{"compound": "VAu7Cu8", "space_group": "I4/mmm", "system": "intermediate pair configuration", "method": "HISS", "density of states within about 0.4 eV of the Fermi level [states/eV per atom]": 0.234, "spin polarisation near the Fermi level [%]": -4.08, "largest spin moment on one atom [μB]": 2.578}
{"compound": "Ta2AlC MAX phase", "space_group": "P63/mmc", "system": "Ag substituting for Ta, 1 in 16", "method": "vdW-DF3-opt1", "density of states within about 0.4 eV of the Fermi level [states/eV per atom]": 0.335}
{"compound": "La2AgCu4Ge3", "space_group": "P-4m2", "method": "r²SCAN+SOC", "density of states within about 0.4 eV of the Fermi level [states/eV per atom]": 0.393}
{"compound": "VRuCoSi3", "space_group": "R3m", "method": "PBEsol", "density of states within about 0.4 eV of the Fermi level [states/eV per atom]": 0.635}
{"compound": "YbHg", "space_group": "Pm-3m", "method": "HSE06", "remark": "doubtful", "density of states within about 0.4 eV of the Fermi level [states/eV per atom]": 0.438}
{"compound": "NbVAl6", "space_group": "P4/mmm", "method": "PBEsol", "density of states within about 0.4 eV of the Fermi level [states/eV per atom]": 0.236}
{"compound": "WSn3S5Se3", "space_group": "Cm", "system": "As substituting for S (site 1 of 3), 1 in 10", "method": "HSE06", "density of states within about 0.4 eV of the Fermi level [states/eV per atom]": 0.160}
{"compound": "Hf2ZrIrAu2Al3", "space_group": "Amm2", "system": "Zr-site Nb (Nb(Zr)), site fraction 1/4", "method": "r2SCAN", "density of states within about 0.4 eV of the Fermi level [states/eV per atom]": 0.468}
{"compound": "Nb10Sn7", "space_group": "P-31m", "system": "Sn-site Cd (Cd(Sn)) (6-fold site), site fraction 1/14", "method": "rev-vdW-DF2", "density of states within about 0.4 eV of the Fermi level [states/eV per atom]": 0.623}
{"compound": "gamma-trititanium pentaoxide", "space_group": "C2/c", "system": "Ti-site Cd (Cd(Ti)) (site 1 of 2), site fraction 1/12", "method": "r2SCAN", "density of states within about 0.4 eV of the Fermi level [states/eV per atom]": 0.608}
{"compound": "Fe13Co3", "space_group": "P4/mmm", "system": "neutral Fe vacancy (site 1 of 4), 32-atom cell", "method": "BEEF-vdW", "density of states within about 0.4 eV of the Fermi level [states/eV per atom]": 0.719, "spin polarisation near the Fermi level [%]": -19.15, "largest spin moment on one atom [μB]": 2.691}
{"compound": "Ni4Ag3In3", "space_group": "P-3m1", "system": "neutral vacancy on the Ag sublattice (V(Ag)) (11-fold site), 30 atoms per supercell", "method": "r²SCAN+rVV10", "density of states within about 0.4 eV of the Fermi level [states/eV per atom]": 0.571}